Simulation summary

We ran r²SCAN on Y4ZnSi3 in Pmm2 and found that its Y 4d partial density of states at the Fermi level per eV per Y atom is 0.75, its Zn 3d partial density of states at the Fermi level per eV per Zn atom is 0.013 and its Si 3p partial density of states at the Fermi level per eV per Si atom is 0.13.
We ran r²SCAN on V2CrIr9 in P4/mmm and found that its V 3d partial density of states at the Fermi level per eV per V atom is 0.72, its Cr 3d partial density of states at the Fermi level per eV per Cr atom is 1.07 and its Ir 5d partial density of states at the Fermi level per eV per Ir atom is 0.52.
When TiCu4 in Pnma is calculated with r²SCAN, the Ti 3d partial density of states at the Fermi level per eV per Ti atom is 1.20 and the Cu 3d partial density of states at the Fermi level per eV per Cu atom is 0.099.
We ran r²SCAN on Ti8Mo2Os in C2/m and found that its Ti 3d partial density of states at the Fermi level per eV per Ti atom is 0.99, its Mo 4d partial density of states at the Fermi level per eV per Mo atom is 0.52 and its Os 5d partial density of states at the Fermi level per eV per Os atom is 0.18.
When Y4Mg3Pd in P4/mmm is calculated with r²SCAN, the Y 4d partial density of states at the Fermi level per eV per Y atom is 0.97 and the Pd 4d partial density of states at the Fermi level per eV per Pd atom is 0.14.
We ran r²SCAN on MnCu15Au4 in P4/mmm and found that its Mn 3d partial density of states at the Fermi level per eV per Mn atom is 0.45, its Cu 3d partial density of states at the Fermi level per eV per Cu atom is 0.099 and its Au 5d partial density of states at the Fermi level per eV per Au atom is 0.074.
We ran r²SCAN on Ta2Co2Pd in P4/mbm and found that its Ta 5d partial density of states at the Fermi level per eV per Ta atom is 0.40, its Co 3d partial density of states at the Fermi level per eV per Co atom is 0.40 and its Pd 4d partial density of states at the Fermi level per eV per Pd atom is 0.13.
We ran r²SCAN on Ba2Pd4ZnSn3 in P-4m2 and found that its Ba 5d partial density of states at the Fermi level per eV per Ba atom is 0.60, its Pd 4d partial density of states at the Fermi level per eV per Pd atom is 0.25, its Zn 3d partial density of states at the Fermi level per eV per Zn atom is 0.007, its Sn 5s partial density of states at the Fermi level per eV per Sn atom is 0.041 and its Sn 5p partial density of states at the Fermi level per eV per Sn atom is 0.80.
When Sr2RhAg in P4/mmm is calculated with r²SCAN, the Sr 4d partial density of states at the Fermi level per eV per Sr atom is 0.27, the Rh 4d partial density of states at the Fermi level per eV per Rh atom is 0.28 and the Ag 4d partial density of states at the Fermi level per eV per Ag atom is 0.009.
We ran r²SCAN on Sr5Au2Ge2 in Cmce and found that its Sr 4d partial density of states at the Fermi level per eV per Sr atom is 0.62, its Au 5d partial density of states at the Fermi level per eV per Au atom is 0.022, its Ge 4s partial density of states at the Fermi level per eV per Ge atom is 0.029 and its Ge 4p partial density of states at the Fermi level per eV per Ge atom is 0.52.
We ran r²SCAN on Ca3Al2Si4 in C2/m and found that its Ca 3d partial density of states at the Fermi level per eV per Ca atom is 0.066, its Al 3p partial density of states at the Fermi level per eV per Al atom is 0.010 and its Si 3p partial density of states at the Fermi level per eV per Si atom is 0.060.
We ran r²SCAN on Rh2B in Pnma and found that its Rh 4d partial density of states at the Fermi level per eV per Rh atom is 1.06 and its B 2p partial density of states at the Fermi level per eV per B atom is 0.096.
We ran r²SCAN on WCo5Al4 in P4/mmm and found that its W 5d partial density of states at the Fermi level per eV per W atom is 0.53, its Co 3d partial density of states at the Fermi level per eV per Co atom is 0.27 and its Al 3p partial density of states at the Fermi level per eV per Al atom is 0.077.
We ran r²SCAN+U+rVV10 on VS2F5 in P1 and found that its V 3d partial density of states at the Fermi level per eV per V atom is 2.14, its S 3p partial density of states at the Fermi level per eV per S atom is 0.23 and its F 2p partial density of states at the Fermi level per eV per F atom is 0.11.
When Pt2TiAl in I4/mmm is calculated with r²SCAN, the Pt 5d partial density of states at the Fermi level per eV per Pt atom is 0.37, the Ti 3d partial density of states at the Fermi level per eV per Ti atom is 1.48 and the Al 3p partial density of states at the Fermi level per eV per Al atom is 0.41.
We ran r²SCAN on La2Pd4Ge3Sb in P-4m2 and found that its La 5d partial density of states at the Fermi level per eV per La atom is 0.79, its La 4f partial density of states at the Fermi level per eV per La atom is 0.11, its Pd 4d partial density of states at the Fermi level per eV per Pd atom is 0.33, its Ge 4s partial density of states at the Fermi level per eV per Ge atom is 0.076, its Ge 4p partial density of states at the Fermi level per eV per Ge atom is 0.55 and its Sb 5s partial density of states at the Fermi level per eV per Sb atom is 0.076.
We ran r²SCAN on Am6HfO12 in R-3 and found that its Am 6d partial density of states at the Fermi level per eV per Am atom is 0.039, its Am 5f partial density of states at the Fermi level per eV per Am atom is 1.38, its Hf 5d partial density of states at the Fermi level per eV per Hf atom is 0.026 and its O 2p partial density of states at the Fermi level per eV per O atom is 0.14.
We ran r²SCAN on NiCo8S8 pentlandite and found that its Ni 3d partial density of states at the Fermi level per eV per Ni atom is 0.35, its Co 3d partial density of states at the Fermi level per eV per Co atom is 0.59 and its S 3p partial density of states at the Fermi level per eV per S atom is 0.16.
We ran r²SCAN on Ta2Co2Au in P4/mbm and found that its Ta 5d partial density of states at the Fermi level per eV per Ta atom is 0.72, its Co 3d partial density of states at the Fermi level per eV per Co atom is 0.44 and its Au 5d partial density of states at the Fermi level per eV per Au atom is 0.20.
We ran r²SCAN on CaNiCu in Cm and found that its Ca 3d partial density of states at the Fermi level per eV per Ca atom is 0.28, its Ni 3d partial density of states at the Fermi level per eV per Ni atom is 0.71 and its Cu 3d partial density of states at the Fermi level per eV per Cu atom is 0.16.
We ran r²SCAN on CdSe in Fm-3m and found that its Cd 4d partial density of states at the Fermi level per eV per Cd atom is 0.004 and its Se 4p partial density of states at the Fermi level per eV per Se atom is 0.069.
We ran r²SCAN on Ca4In3 in R-3m and found that its Ca 3d partial density of states at the Fermi level per eV per Ca atom is 0.24, its In 5s partial density of states at the Fermi level per eV per In atom is 0.045 and its In 5p partial density of states at the Fermi level per eV per In atom is 0.60.
We ran r²SCAN on ordered Hf0.75Zr0.25 in P63/mmc and found that its Hf 5d partial density of states at the Fermi level per eV per Hf atom is 0.56 and its Zr 4d partial density of states at the Fermi level per eV per Zr atom is 0.56.
When Sc2Ni4GaSi3 in P-4m2 is calculated with r²SCAN, the Sc 3d partial density of states at the Fermi level per eV per Sc atom is 0.76, the Ni 3d partial density of states at the Fermi level per eV per Ni atom is 0.57, the Ga 4s partial density of states at the Fermi level per eV per Ga atom is 0.030, the Ga 4p partial density of states at the Fermi level per eV per Ga atom is 0.29 and the Si 3p partial density of states at the Fermi level per eV per Si atom is 0.35.